| Compound | System | Functional | min. Zn-Mo interatomic distance, d_min [Å] | Zn solute Bader net charge [e] | Change in grain boundary normal expansion with respect to the clean boundary [Å] |
|---|---|---|---|---|---|
| Zn solute at the Σ9 (114)[1-10] STGB in bcc Mo | replacing Mo, 1.19 solute atoms per nm² | DFT-r2SCAN | 2.57 | -0.48 | -0.06 |